Relaxed structures from a DFT study of Sr on Hf's site in HfZrO4 (P21)

They can include metastable forms and reference structures, such as a clean host or a free molecule. Learned potentials proposed many of the starting structures, and made any amorphous part.

A periodic cell (Hf31O128SrZr32, charge -1, atomic moments summing to 0.9 μB), relaxed in r2SCAN:
192
Lattice="10.1016 -10.1551 -0.0009 -10.1016 -10.1551 0.0009 -10.097 0 -10.5312" pbc="T T T"
Sr -18.907 -10.164 -10.465
Hf -13.967 -15.246 -10.363
Hf -8.935 -15.202 -10.359
Hf -13.989 -10.16 -10.355
Hf -3.874 -10.161 -10.363
Hf -8.925 -10.144 -10.362
Hf -8.916 -5.082 -10.359
Hf -13.956 -5.038 -10.354
O -7.907 -6.915 -9.85
O -7.883 -17.005 -9.836
O -12.954 -11.95 -9.832
O -2.872 -11.973 -9.844
O -7.906 -11.948 -9.834
O -12.946 -6.852 -9.833
O -2.84 -6.878 -9.829
O -7.845 -2.122 -9.755
O -10.296 -13.927 -9.327
O -5.242 -13.942 -9.332
O -10.297 -8.88 -9.337
O -5.25 -8.881 -9.336
O -15.279 -8.819 -9.329
O -10.308 -3.843 -9.337
O -5.234 -3.816 -9.329
O -0.319 -8.779 -9.197
O -5.211 -16.454 -9.114
O -10.258 -16.441 -9.137
O -0.245 -11.504 -9.092
O -15.34 -11.402 -9.141
O -10.285 -11.408 -9.134
O -5.247 -11.415 -9.126
O -10.288 -6.36 -9.134
O -5.226 -6.351 -9.127
O -12.989 -14.521 -8.609
O -7.938 -14.501 -8.608
O -2.888 -14.517 -8.603
O -7.948 -9.457 -8.6
O -2.928 -9.488 -8.586
O -12.981 -9.445 -8.611
O -7.819 -19.442 -8.486
O -7.992 -4.512 -8.549
Zr -8.928 -17.752 -8.052
Zr -13.975 -12.681 -8.065
Zr -8.918 -12.669 -8.065
Zr -3.859 -12.666 -8.067
Zr -13.955 -7.596 -8.057
Zr -8.91 -7.598 -8.074
Zr -3.851 -7.622 -8.071
Zr -8.917 -2.557 -8.076
Zr -1.143 -10.134 -7.765
Zr -11.28 -15.216 -7.735
Zr -6.241 -15.203 -7.712
Zr -16.324 -10.126 -7.71
Zr -11.279 -10.137 -7.737
Zr -6.228 -10.136 -7.735
Zr -11.272 -5.067 -7.74
Zr -6.234 -5.085 -7.734
O -7.214 -17.007 -7.154
O -12.253 -11.987 -7.201
O -7.206 -11.978 -7.184
O -2.175 -11.982 -7.17
O -12.238 -6.912 -7.197
O -7.185 -6.941 -7.194
O -2.152 -6.901 -7.188
O -7.216 -1.8 -7.163
O -9.919 -13.95 -6.667
O -4.867 -13.948 -6.669
O -14.955 -8.866 -6.655
O -9.913 -8.877 -6.688
O -4.865 -8.877 -6.669
O -9.924 -3.811 -6.659
O -4.871 -3.801 -6.672
O 0.219 -8.874 -6.622
O -9.91 -16.482 -6.457
O -4.841 -16.486 -6.466
O -14.934 -11.422 -6.462
O -9.892 -11.41 -6.481
O -4.855 -11.411 -6.472
O 0.196 -11.409 -6.464
O -9.892 -6.342 -6.468
O -4.847 -6.341 -6.465
O -7.258 -14.465 -5.956
O -2.198 -14.494 -5.969
O -12.299 -9.413 -5.97
O -2.187 -9.396 -5.974
O -7.248 -4.332 -5.962
O -2.204 -4.326 -5.966
O -7.243 -9.415 -5.946
O 2.887 -9.415 -5.899
Hf -6.222 -17.756 -5.428
Hf -11.28 -12.676 -5.447
Hf -6.218 -12.689 -5.441
Hf -1.165 -12.684 -5.449
Hf -11.27 -7.61 -5.443
Hf -6.22 -7.609 -5.441
Hf -1.156 -7.611 -5.443
Hf -6.229 -2.523 -5.447
Hf -8.925 -15.224 -5.086
Hf -3.869 -15.229 -5.1
Hf -3.846 -10.153 -5.126
Hf -13.981 -10.142 -5.092
Hf -8.933 -10.144 -5.104
Hf 1.181 -10.147 -5.095
Hf -8.931 -5.061 -5.103
Hf -3.883 -5.059 -5.105
O -2.844 -17.03 -4.571
O 2.196 -11.958 -4.559
O -2.83 -11.942 -4.562
O -7.895 -6.865 -4.575
O -2.847 -6.871 -4.572
O 2.202 -6.864 -4.554
O -2.857 -1.795 -4.573
O -7.874 -11.922 -4.539
O -5.243 -13.963 -4.071
O -0.196 -13.948 -4.065
O -10.278 -8.87 -4.113
O -5.236 -8.889 -4.084
O -0.204 -8.872 -4.053
O 4.853 -8.872 -4.056
O -5.259 -3.804 -4.075
O -0.203 -3.794 -4.066
O -5.221 -16.5 -3.865
O -0.189 -16.482 -3.871
O -5.199 -11.452 -3.9
O -10.302 -11.409 -3.926
O -0.179 -11.411 -3.863
O 4.858 -11.413 -3.871
O -5.232 -6.343 -3.867
O -0.182 -6.336 -3.863
O -2.902 -19.591 -3.353
O -7.945 -14.517 -3.34
O -2.884 -14.525 -3.349
O 2.147 -14.525 -3.339
O -7.96 -9.451 -3.284
O 2.137 -9.452 -3.322
O -2.906 -9.44 -3.344
O -2.903 -4.38 -3.346
Zr -3.862 -17.758 -2.791
Zr -8.96 -12.67 -2.802
Zr -3.843 -12.698 -2.801
Zr 1.178 -12.674 -2.801
Zr -8.929 -7.57 -2.808
Zr -3.839 -7.58 -2.836
Zr 1.18 -7.605 -2.792
Zr -3.888 -2.526 -2.801
Zr -6.204 -10.202 -2.585
Zr -6.239 -15.238 -2.479
Zr -1.181 -15.214 -2.455
Zr -11.298 -10.155 -2.492
Zr -1.177 -10.137 -2.475
Zr 3.865 -10.138 -2.47
Zr -6.243 -5.056 -2.475
Zr -1.18 -5.063 -2.467
O -2.18 -17.019 -1.913
O -2.142 -11.984 -1.931
O 2.885 -11.987 -1.924
O -7.253 -11.938 -1.881
O -7.205 -6.883 -1.906
O -2.15 -6.91 -1.931
O 2.901 -6.93 -1.936
O -2.245 -1.821 -1.911
O -10.05 -8.78 -1.533
O -4.86 -13.979 -1.418
O 0.182 -13.939 -1.394
O -10.034 -11.519 -1.362
O -4.818 -8.91 -1.412
O 0.171 -8.881 -1.398
O 5.231 -8.883 -1.405
O -4.876 -3.795 -1.404
O 0.202 -3.844 -1.396
O -4.857 -16.503 -1.199
O 0.205 -16.466 -1.198
O -4.829 -11.435 -1.244
O 0.193 -11.404 -1.201
O 5.215 -11.411 -1.197
O 0.194 -6.355 -1.197
O -4.823 -6.319 -1.208
O -6.797 -9.341 -0.762
O -2.205 -14.471 -0.696
O 2.855 -14.49 -0.698
O -2.222 -9.404 -0.706
O 2.849 -9.418 -0.699
O 7.891 -9.417 -0.692
O 2.884 -4.398 -0.702
O -2.195 -4.339 -0.709
Hf -1.159 -17.782 -0.166
Hf -6.201 -12.734 -0.188
Hf -1.175 -12.675 -0.169
Hf 3.873 -12.685 -0.167
Hf -1.177 -7.61 -0.164
Hf 3.883 -7.618 -0.174
Hf -1.171 -2.532 -0.176
Hf -6.172 -7.476 -0.12

A periodic cell (Hf15O64SrZr16), relaxed in HSE06 with forces of up to 0.41 eV/Å left:
96
Lattice="-0.0046 0 10.5321 10.0993 0 5.2652 -0.0023 10.1551 5.266" pbc="T T T"
O 2.297 0.885 2.013
Zr 1.147 2.549 2.481
Zr 3.853 0.017 2.83
O 2.851 3.316 3.363
O 5.225 1.271 3.845
O 0.154 1.27 3.869
O 0.195 6.324 3.865
O 0.153 3.807 4.068
O 2.856 0.76 4.622
O 7.904 0.751 4.556
O 2.878 5.785 4.577
Hf 3.858 2.549 5.089
Hf 1.129 0.051 5.417
Hf 1.167 5.08 5.438
O 2.171 3.262 5.973
O 7.218 3.256 5.983
O 2.267 8.089 6.088
O 4.839 1.233 6.444
O 4.851 6.321 6.482
O 9.794 1.364 6.583
O 4.853 3.786 6.678
O 7.146 0.708 7.202
O 7.211 5.788 7.185
O 2.075 0.768 7.271
O 2.109 5.668 7.257
Zr 6.261 2.542 7.642
Zr 1.148 2.624 7.727
Zr 1.166 7.621 7.713
Zr 6.216 7.609 7.745
Zr 8.939 0.018 8.002
Zr 3.834 5.048 8.065
Zr 8.904 5.09 8.071
O 7.897 3.283 8.585
O 7.845 8.358 8.613
O 2.863 3.257 8.677
O 2.826 8.374 8.697
O 0.06 1.386 9.003
O 5.21 6.334 9.118
O 4.934 1.168 9.197
O 0.166 6.372 9.151
O 5.271 3.792 9.331
O 0.183 3.854 9.327
O 0.187 8.917 9.323
O 5.228 8.87 9.317
O 3.579 0.783 9.611
O 7.771 0.811 9.761
O 2.854 5.817 9.846
O 7.904 5.837 9.818
Hf 3.881 7.596 10.34
Hf 8.876 2.549 10.35
Hf 8.941 7.644 10.364
Hf 3.915 2.733 10.48
Sr 1.36 0.015 10.552
Hf 1.141 5.113 10.712
Hf 6.251 5.11 10.707
Hf 6.244 10.142 10.662
O 2.165 3.307 11.246
O 7.27 8.366 11.247
O 7.222 3.303 11.25
O 2.368 8.565 11.434
O 4.902 1.331 11.723
O 9.867 1.288 11.69
O 4.867 6.343 11.745
O 9.9 6.34 11.741
O 9.877 3.823 11.936
O 4.941 8.809 11.861
O 4.869 3.853 11.969
O 9.885 8.848 11.964
O 7.209 0.719 12.445
O 2.171 5.864 12.444
O 7.231 5.805 12.455
Zr 6.238 2.545 13.012
Zr 1.091 7.636 13.007
Zr 6.272 7.609 13.011
Zr 3.703 9.89 12.993
Zr 8.909 0.014 13.307
Zr 8.918 5.096 13.341
Zr 3.834 5.103 13.357
O 7.899 3.302 13.895
O 7.931 8.345 13.884
O 2.765 8.371 13.998
O 5.236 6.331 14.389
O 0.067 8.821 14.435
O 5.241 8.863 14.51
O 5.231 3.805 14.593
O 7.891 5.832 15.094
Hf 8.95 2.528 15.623
Hf 3.905 7.586 15.638
Hf 8.912 7.641 15.606
Hf 6.215 5.08 15.956
Hf 6.208 10.108 15.992
O 7.216 8.35 16.505
O 9.892 6.395 17.022
O 9.91 8.908 17.136
O 9.916 3.874 17.201
O 4.842 8.898 17.21

A periodic cell (Hf15O64SrZr16, charge -2), relaxed in HSE06 with forces of up to 0.23 eV/Å left:
96
Lattice="-0.0046 0 10.5321 10.0993 0 5.2652 -0.0023 10.1551 5.266" pbc="T T T"
O 2.271 0.858 2.055
Zr 1.178 2.546 2.462
Zr 3.866 0.03 2.808
O 2.88 3.288 3.361
O 0.226 1.272 3.879
O 5.242 1.292 3.856
O 0.192 6.309 3.862
O 0.182 3.805 4.064
O 2.912 0.721 4.633
O 7.892 0.727 4.563
O 2.886 5.769 4.566
Hf 3.872 2.549 5.095
Hf 1.182 0.01 5.422
Hf 1.181 5.075 5.44
O 2.176 3.244 5.955
O 7.246 3.277 5.957
O 2.216 8.029 6.05
O 4.866 1.288 6.484
O 4.847 6.34 6.473
O 9.776 1.374 6.608
O 4.869 3.814 6.675
O 2.148 0.708 7.217
O 7.192 0.677 7.191
O 7.208 5.788 7.196
O 2.107 5.664 7.255
Zr 1.177 2.549 7.73
Zr 6.258 2.549 7.718
Zr 1.162 7.598 7.722
Zr 6.196 7.634 7.726
Zr 8.947 0.018 8.037
Zr 3.899 0.053 8.077
Zr 3.854 5.079 8.068
Zr 8.919 5.083 8.063
O 7.947 3.25 8.593
O 2.886 3.278 8.599
O 7.822 8.342 8.618
O 2.851 8.366 8.632
O 0.033 1.362 8.989
O 5.39 1.307 9.117
O 0.155 6.352 9.135
O 5.215 6.369 9.122
O 0.193 3.831 9.333
O 5.25 3.845 9.313
O 0.183 8.896 9.311
O 5.217 8.899 9.322
O 3.104 0.852 9.735
O 7.955 0.709 9.832
O 2.854 5.834 9.831
O 7.904 5.803 9.819
Hf 8.934 2.528 10.362
Hf 3.899 2.567 10.352
Hf 3.857 7.639 10.362
Hf 8.913 7.611 10.358
Hf 6.228 0.024 10.677
Hf 1.167 5.101 10.711
Hf 6.224 5.096 10.706
Hf 6.224 10.148 10.701
O 2.209 3.311 11.235
O 7.245 3.283 11.225
O 7.203 8.325 11.224
O 2.169 8.343 11.257
O 4.902 1.305 11.737
O 9.922 1.267 11.702
O 9.885 6.299 11.734
O 4.848 6.357 11.736
O 9.905 3.789 11.948
O 4.851 8.885 11.932
O 4.895 3.836 11.96
O 9.817 8.784 11.994
O 7.218 0.737 12.439
O 2.162 5.815 12.469
O 7.216 5.804 12.457
Zr 6.234 2.556 12.996
Zr 1.139 7.65 13.002
Zr 6.224 7.637 12.991
Zr 3.849 5.08 13.33
Zr 8.91 5.078 13.331
O 7.905 3.293 13.876
O 7.891 8.331 13.89
O 2.824 8.39 13.923
O 5.224 6.356 14.377
O 0.04 8.782 14.43
O 5.239 3.82 14.59
O 5.234 8.907 14.563
O 7.898 5.817 15.095
Hf 8.936 2.518 15.628
Hf 3.868 7.601 15.612
Hf 8.904 7.644 15.611
Sr 1.231 10.126 15.889
Hf 6.225 5.077 15.964
O 7.213 8.352 16.503
O 9.89 6.382 17.015
O 9.884 8.905 17.148
O 9.935 3.869 17.199
O 4.838 8.91 17.189
Zr 8.895 10.148 18.567

A periodic cell (Hf15O64SrZr16, charge -1, net moment 1 μB), relaxed in HSE06:
96
Lattice="-0.0046 0 10.5321 10.0993 0 5.2652 -0.0023 10.1551 5.266" pbc="T T T"
O 2.27 0.855 2.052
Zr 1.161 2.544 2.475
Zr 3.866 0.024 2.818
O 2.872 3.292 3.357
O 0.195 1.271 3.879
O 5.24 1.283 3.854
O 0.196 6.317 3.863
O 0.17 3.806 4.066
O 2.893 0.727 4.64
O 7.903 0.736 4.568
O 2.883 5.772 4.568
Hf 3.87 2.55 5.087
Hf 1.164 0.011 5.421
Hf 1.173 5.079 5.438
O 2.177 3.244 5.962
O 7.232 3.265 5.972
O 2.224 8.04 6.043
O 4.857 1.266 6.461
O 4.846 6.334 6.471
O 9.777 1.369 6.601
O 4.864 3.799 6.677
O 7.158 0.685 7.211
O 7.21 5.79 7.191
O 2.133 0.703 7.274
O 2.105 5.659 7.255
Zr 6.257 2.546 7.695
Zr 1.165 2.582 7.725
Zr 1.162 7.606 7.714
Zr 6.201 7.624 7.731
Zr 8.942 0.019 8.028
Zr 3.847 5.067 8.059
Zr 8.917 5.089 8.063
O 2.889 3.243 8.632
O 7.924 3.263 8.592
O 2.847 8.357 8.635
O 7.827 8.357 8.618
O 0.052 1.374 9
O 5.217 1.258 9.128
O 0.164 6.363 9.143
O 5.212 6.355 9.113
O 0.196 3.842 9.325
O 5.265 3.834 9.32
O 0.18 8.91 9.31
O 5.217 8.887 9.325
O 3.31 0.768 9.794
O 7.878 0.752 9.805
O 2.862 5.801 9.837
O 7.907 5.823 9.815
Hf 3.855 7.613 10.347
Hf 8.913 2.535 10.361
Hf 3.923 2.67 10.419
Hf 8.927 7.627 10.354
Hf 1.152 5.108 10.711
Hf 6.241 5.113 10.706
Hf 6.236 10.143 10.677
O 2.186 3.286 11.23
O 7.234 3.295 11.234
O 7.225 8.338 11.23
O 2.192 8.369 11.269
O 4.91 1.331 11.745
O 9.918 1.278 11.701
O 9.888 6.319 11.737
O 4.857 6.356 11.737
O 9.893 3.805 11.94
O 4.87 8.857 11.906
O 4.88 3.848 11.956
O 9.845 8.817 11.972
O 7.22 0.735 12.442
O 2.163 5.814 12.46
O 7.223 5.802 12.457
Zr 6.239 2.555 13.005
Zr 1.129 7.646 12.994
Zr 6.244 7.622 12.997
Zr 3.883 10.107 13.205
Zr 8.906 0.004 13.303
Zr 3.845 5.093 13.343
Zr 8.918 5.087 13.338
O 7.909 3.296 13.885
O 7.913 8.329 13.881
O 2.825 8.38 13.915
O 5.231 6.345 14.379
O 0.058 8.8 14.428
O 5.252 8.887 14.538
O 5.238 3.816 14.588
O 7.897 5.82 15.096
Hf 8.942 2.529 15.626
Hf 3.883 7.596 15.611
Hf 8.906 7.644 15.611
Sr 1.274 10.145 15.867
Hf 6.221 5.078 15.963
Hf 6.206 10.153 15.967
O 7.209 8.354 16.501
O 9.888 6.386 17.02
O 9.882 8.909 17.145
O 9.928 3.869 17.198
O 4.836 8.909 17.194

A periodic cell (Hf15O64SrZr16), relaxed in DD-RSH-CAM with forces of up to 0.21 eV/Å left:
96
Lattice="-0.0046 0 10.5321 10.0993 0 5.2652 -0.0023 10.1551 5.266" pbc="T T T"
O 2.33 0.92 1.985
Zr 1.148 2.54 2.486
Zr 3.846 0.002 2.826
O 2.825 3.338 3.382
O 5.208 1.26 3.822
O 0.178 6.306 3.843
O 0.143 1.257 3.851
O 0.133 3.796 4.087
O 7.887 0.77 4.536
O 2.836 0.78 4.596
O 2.858 5.808 4.56
Hf 3.855 2.539 5.091
Hf 1.134 0.04 5.414
Hf 1.172 5.065 5.434
O 2.192 3.28 5.994
O 7.235 3.272 5.999
O 2.296 8.11 6.121
O 4.856 1.228 6.42
O 4.868 6.317 6.46
O 9.805 1.362 6.572
O 4.867 3.779 6.698
O 7.168 0.726 7.185
O 2.129 5.69 7.242
O 7.229 5.808 7.17
O 2.093 0.79 7.252
Zr 6.269 2.534 7.643
Zr 1.154 2.615 7.731
Zr 1.174 7.607 7.717
Zr 6.218 7.598 7.75
Zr 8.938 0.006 7.995
Zr 3.83 5.041 8.064
Zr 8.899 5.076 8.065
O 7.878 3.303 8.6
O 7.816 8.387 8.631
O 2.845 3.28 8.692
O 2.802 8.4 8.719
O 0.049 1.376 8.988
O 5.191 6.331 9.097
O 0.146 6.359 9.131
O 4.925 1.153 9.173
O 0.168 3.845 9.346
O 0.171 8.906 9.338
O 5.21 8.865 9.336
O 5.252 3.793 9.352
O 3.583 0.798 9.586
O 7.757 0.824 9.747
O 2.831 5.84 9.829
O 7.884 5.857 9.8
Hf 3.877 7.586 10.348
Hf 8.868 2.531 10.353
Hf 8.931 7.627 10.367
Hf 3.914 2.719 10.489
Hf 1.144 5.102 10.713
Hf 6.254 5.099 10.706
Hf 6.251 10.13 10.661
O 2.186 3.338 11.272
O 7.241 3.322 11.267
O 7.284 8.382 11.263
O 2.383 8.58 11.447
O 4.931 1.326 11.702
O 9.884 1.283 11.677
O 4.885 6.334 11.727
O 9.918 6.33 11.721
O 4.956 8.801 11.881
O 4.877 3.838 11.988
O 9.896 3.818 11.957
O 9.893 8.831 11.983
O 7.234 0.744 12.429
O 7.254 5.827 12.439
O 2.192 5.892 12.433
Zr 6.244 2.531 13.015
Zr 1.091 7.622 13.016
Zr 6.276 7.597 13.018
Zr 3.697 9.88 12.991
Zr 8.913 5.082 13.336
Zr 3.824 5.089 13.355
O 7.881 3.322 13.907
O 7.909 8.37 13.899
O 2.743 8.395 14.012
O 5.22 6.318 14.365
O 0.048 8.802 14.445
O 5.227 8.847 14.531
O 5.215 3.797 14.609
O 7.869 5.851 15.076
Hf 8.942 2.514 15.62
Hf 3.898 7.573 15.64
Hf 8.906 7.631 15.607
Sr 1.357 10.152 15.82
Hf 6.217 5.07 15.951
Hf 6.211 10.096 15.987
O 7.237 8.367 16.526
O 9.908 6.391 17.004
O 9.932 3.869 17.223
O 4.864 8.892 17.23
O 9.929 8.901 17.155
Zr 8.901 10.153 18.569

A periodic cell (Hf15O64SrZr16, charge -2), relaxed in DD-RSH-CAM:
96
Lattice="-0.0046 0 10.5321 10.0993 0 5.2652 -0.0023 10.1551 5.266" pbc="T T T"
O 2.302 0.883 2.03
Zr 1.181 2.536 2.468
Zr 3.868 0.016 2.812
O 2.858 3.311 3.38
O 5.226 1.285 3.834
O 0.178 6.297 3.839
O 0.214 1.26 3.857
O 0.163 3.794 4.086
O 7.873 0.746 4.549
O 2.891 0.742 4.614
O 2.866 5.791 4.552
Hf 3.87 2.536 5.099
Hf 1.185 5.057 5.438
O 2.195 3.26 5.974
O 7.266 3.296 5.974
O 2.238 8.053 6.074
O 4.879 1.276 6.467
O 4.865 6.333 6.451
O 9.792 1.368 6.596
O 4.887 3.804 6.699
O 2.167 0.73 7.2
O 7.214 0.7 7.175
O 2.128 5.684 7.237
O 7.231 5.812 7.181
Zr 1.181 2.534 7.732
Zr 6.261 2.531 7.72
Zr 1.169 7.583 7.726
Zr 6.199 7.62 7.727
Zr 8.946 0.006 8.033
Zr 3.892 0.037 8.074
Zr 3.851 5.067 8.066
Zr 8.916 5.069 8.059
O 2.862 3.304 8.616
O 7.925 3.27 8.608
O 7.797 8.37 8.632
O 2.826 8.393 8.651
O 0.019 1.351 8.976
O 5.371 1.29 9.095
O 0.138 6.341 9.112
O 5.198 6.363 9.098
O 5.232 3.837 9.336
O 0.165 8.889 9.327
O 5.197 8.891 9.346
O 0.174 3.82 9.356
O 3.08 0.875 9.706
O 7.94 0.731 9.813
O 7.884 5.822 9.801
O 2.834 5.854 9.816
Hf 8.931 2.514 10.366
Hf 3.894 2.559 10.356
Hf 3.85 7.624 10.367
Hf 8.906 7.594 10.36
Hf 6.236 0.011 10.672
Hf 1.17 5.09 10.71
Hf 6.228 5.083 10.706
Hf 1.182 10.15 10.686
Hf 6.225 10.133 10.701
O 7.264 3.303 11.241
O 7.222 8.345 11.24
O 2.227 3.333 11.254
O 2.186 8.364 11.273
O 4.922 1.299 11.712
O 9.942 1.262 11.683
O 4.867 6.349 11.714
O 9.904 6.291 11.712
O 4.913 3.83 11.986
O 9.922 3.78 11.972
O 9.831 8.772 12.012
O 4.869 8.874 11.956
O 7.242 0.762 12.421
O 7.24 5.827 12.442
O 2.184 5.84 12.456
Zr 6.239 2.542 12.998
Zr 1.14 7.639 13.001
Zr 6.227 7.623 12.995
Zr 3.844 5.069 13.329
Zr 8.909 5.065 13.329
O 7.883 3.314 13.888
O 2.802 8.41 13.937
O 7.87 8.357 13.901
O 5.208 6.346 14.351
O 0.02 8.766 14.438
O 5.221 3.813 14.613
O 5.215 8.901 14.585
O 7.878 5.838 15.078
Hf 8.928 2.506 15.63
Hf 3.865 7.587 15.613
Hf 8.901 7.632 15.609
Sr 1.234 10.112 15.88
Hf 6.231 5.064 15.964
O 7.234 8.372 16.518
O 9.908 6.377 16.995
O 9.956 3.866 17.226
O 4.858 8.905 17.213
O 9.898 8.899 17.167
Zr 8.889 10.133 18.563

A periodic cell (Hf15O64SrZr16, charge -1, net moment 1 μB), relaxed in DD-RSH-CAM:
96
Lattice="-0.0046 0 10.5321 10.0993 0 5.2652 -0.0023 10.1551 5.266" pbc="T T T"
O 2.298 0.88 2.028
Zr 1.165 2.532 2.479
Zr 3.861 0.01 2.817
O 2.85 3.313 3.376
O 5.222 1.275 3.83
O 0.181 6.303 3.84
O 0.182 1.26 3.859
O 0.152 3.795 4.084
O 2.874 0.746 4.622
O 7.885 0.756 4.55
O 2.864 5.795 4.553
Hf 3.866 2.537 5.091
Hf 1.177 5.062 5.434
O 2.195 3.262 5.981
O 7.25 3.279 5.991
O 2.247 8.062 6.067
O 4.871 1.251 6.44
O 4.864 6.327 6.449
O 9.79 1.364 6.59
O 4.881 3.789 6.701
O 7.18 0.703 7.192
O 2.125 5.678 7.239
O 7.231 5.815 7.175
O 2.155 0.725 7.26
Zr 6.258 2.524 7.703
Zr 1.17 2.568 7.728
Zr 1.17 7.592 7.716
Zr 6.206 7.614 7.73
Zr 8.939 0.007 8.024
Zr 3.843 5.055 8.056
Zr 8.912 5.074 8.059
O 7.902 3.282 8.607
O 7.802 8.384 8.632
O 2.87 3.265 8.652
O 2.825 8.382 8.655
O 0.042 1.362 8.988
O 5.19 1.251 9.105
O 0.146 6.352 9.12
O 5.194 6.351 9.088
O 0.178 3.831 9.346
O 5.248 3.834 9.344
O 0.162 8.902 9.328
O 5.197 8.881 9.343
O 3.284 0.784 9.781
O 7.865 0.771 9.789
O 2.843 5.823 9.821
O 7.889 5.842 9.796
Hf 8.908 2.521 10.363
Hf 3.926 2.668 10.43
Hf 3.849 7.601 10.351
Hf 8.919 7.611 10.356
Hf 1.155 5.097 10.71
Hf 6.25 5.104 10.705
Hf 6.241 10.128 10.674
Hf 1.166 10.152 10.684
O 7.241 8.356 11.246
O 2.206 3.313 11.25
O 7.253 3.315 11.25
O 2.212 8.391 11.29
O 4.931 1.328 11.721
O 9.938 1.272 11.684
O 4.877 6.348 11.715
O 9.907 6.308 11.715
O 4.887 8.848 11.928
O 4.896 3.84 11.976
O 9.911 3.796 11.963
O 9.856 8.802 11.994
O 7.244 0.759 12.422
O 2.184 5.841 12.446
O 7.246 5.825 12.442
Zr 6.245 2.54 13.006
Zr 1.131 7.635 12.997
Zr 6.25 7.609 13.001
Zr 3.88 10.092 13.203
Zr 3.837 5.08 13.342
Zr 8.915 5.072 13.335
O 7.888 3.317 13.898
O 2.803 8.404 13.93
O 7.892 8.354 13.895
O 5.214 6.335 14.355
O 0.038 8.784 14.438
O 5.221 3.807 14.607
O 5.233 8.877 14.556
O 7.878 5.84 15.079
Hf 8.935 2.515 15.629
Hf 3.878 7.585 15.612
Hf 8.901 7.633 15.611
Sr 1.265 10.125 15.87
Hf 6.229 5.063 15.961
Hf 6.209 10.147 15.955
O 7.229 8.377 16.514
O 9.906 6.382 16.999
O 9.948 3.866 17.222
O 4.858 8.907 17.215
O 9.899 8.903 17.164
Zr 8.898 10.144 18.566
